Compound & Symmetry & Case & Functional & Result & measured \\
\hline
Al1 Se1 & No. 194 & - & HSE06 & volume 27.6 Å3/atom & - \\
K2Na(BF4)F2 & I-42m & - & r2SCAN & decomposition energy ΔE$_{d}$ (compound minus competing phases) 56 meV atom⁻¹ & - \\
Ba3 I3 P1 & No. 160 & - & r2SCAN+rVV10 & computed band gap E$_{g}$ 1.06 eV & - \\
h-ZrRuP & No. 189 & - & r2SCAN & volume 15.2 Å3/atom & - \\
Ba1 In1 Sn1 & No. 156 & - & r2SCAN & formation energy from the elements -0.67 eV per atom & - \\
H2 Na6 S1 Te1 & No. 123 & - & r2SCAN+rVV10 & mass per unit volume 2.67 g cm⁻³; decomposition energy ΔE$_{d}$ (compound minus competing phases) 34 meV atom⁻¹; atomization energy per atom 2.51 eV per atom & - \\
As1 B1 O3 & No. 9 & - & r2SCAN & high-frequency dielectric constant ε$_{∞}$ 2.94; wavenumber of the lowest optical phonon at the Γ point 87 1/cm; highest zone-centre phonon wavenumber with the longitudinal-optical (LO) correction 1405 1/cm & - \\
B1 Cl1 Hf1 & No. 160 & - & r2SCAN+rVV10 & total magnetic moment per atom 0.00 μB per atom & - \\
MgCdO2 & Fd-3m & gap: HSE06, wavelength: 589, thickness: 500 & an independent-particle absorption spectrum (r2SCAN, shifted to HSE06's gap) & computed absorption onset relative to the band gap 0.59 eV; difference in optical absorption threshold between polarizations 0.00 eV; α(589 nm) 0.00 per μm; maximum theoretical power conversion efficiency (PCE) of a solar absorber layer 500 nm thick 1.3 %; n at 589 nm 2.03; 589 nm birefringence 0.000 & - \\
MgAl$_{2}$Se$_{4}$ spinel & - & - & the Wannier-Mott model (on r2SCAN's masses and permittivity) & exciton radius in the hydrogenic Wannier-Mott model 15.5 Å; exciton binding energy in the hydrogenic Wannier model 0.077 eV & - \\
cubic Li$_{3}$Bi & - & - & G0W0 from r2SCAN (with r2SCAN's spin-orbit coupling added) & computed lowest direct G₀W₀ quasiparticle gap including SOC 1.47 eV; computed ΔE$_{g}$ (direct minus fundamental, SOC-corrected G0W0) 0.81 eV & - \\
Ba1 H8 Mg2 Ni1 & No. 164 & - & r2SCAN+rVV10 & volume 10.1 Å3/atom & - \\
K1 O8 P2 Sb1 & No. 148 & - & r2SCAN & high-frequency dielectric constant ε$_{∞}$ 2.71 & - \\
Co2 P2 Rb1 & No. 139 & - & phonons alone in r2SCAN, at 300 K & electronic mean free path ℓ at T = 300 K calculated with r²SCAN 13.3 nm & - \\
Li2 Pt1 Si1 & No. 194 & - & r2SCAN & volume 15.2 Å3/atom & - \\
Na2SrHgSb2 & P3m1 & - & HSE06 & computed band gap E$_{g}$ 0.00 eV & - \\
ordered LiCd$_{0.5}$Zn$_{0.5}$P & No. 115 & - & HSE06 & computed smallest direct gap 1.88 eV & - \\
Ge1 Te2 Zn1 & No. 156 & - & r2SCAN & total magnetic moment per atom 0.00 μB per atom & - \\
TiO2-II & Pbcn & - & r2SCAN & mass per unit volume 4.33 g cm⁻³; decomposition energy ΔE$_{d}$ (compound minus competing phases) 8 meV atom⁻¹; atomization energy per atom 6.77 eV per atom & density = 4.33 g/cm³ (columbite TiO2-II); TiO2 (rutile, P42/mnm): cohesive energy = 6.63 eV per atom \\
As1 Pd1 S1 & No. 29 & - & r2SCAN, from the optical spectrum & Drude plasma energy ħω_p 3.40 eV & - \\
Al1 Mg4 Na1 P4 & No. 12 & gap: HSE06, wavelength: 450, thickness: 500 & an independent-particle absorption spectrum (r2SCAN, shifted to HSE06's gap) & computed absorption onset relative to the band gap 0.37 eV; n at 450 nm 3.44; 450 nm birefringence 0.278 & - \\
Cu1 La2 & No. 12 & - & anisotropic Eliashberg theory in PBEsol & superconducting transition temperature from anisotropic Eliashberg theory 4.9 K & - \\
Lu1 Pd1 Zn1 & No. 189 & - & PBE & volume 19.1 Å3/atom & - \\
Ac2SnTe4Se3 & P21/m & wavelength: 633, thickness: 10 & r2SCAN+rVV10, from the optical spectrum & Drude plasma energy ħω_p 5.48 eV & - \\
Cl3 Sc1 & No. 148 & - & r2SCAN+D4 & total magnetic moment per atom 0.00 μB per atom & - \\
Ag1 Na2 S3 Sb1 & No. 11 & - & r2SCAN & total magnetic moment per atom 0.00 μB per atom & - \\
H5 Li1 Pd1 Sr2 & No. 99 & - & r2SCAN & volume 12.4 Å3/atom & - \\
K3 O14 Ta3 V2 & No. 157 & - & DD-r2SCANH with spin-orbit coupling & computed band gap E$_{g}$ 4.73 eV & - \\
B4 Mg1 Mn1 & No. 65 & - & LDA & absorption length at 30.4 nm (TDDFT) 46.2 nm; absorption length at 58.4 nm (TDDFT) 10.1 nm; TDDFT reflectance at 30.4 nm 0.61 %; TDDFT reflectance at 58.4 nm 26.4 % & - \\
O2 Ru1 & No. 136 & - & PBEsol & mass per unit volume 7.17 g cm⁻³; electronic DOS g(E$_{F}$) 0.57 per eV per atom & density = 7.2 g/cm³ (293 K) \\
Mg2Ir5SiB2 & P4/mbm & - & PBEsol, Reuss's bound at 300 K & PBEsol-calculated K$_{Reuss}$ at 300 K 247.1 GPa & - \\
Tc2 Zr1 & No. 227 & - & r2SCAN & total magnetic moment per atom 0.00 μB per atom & - \\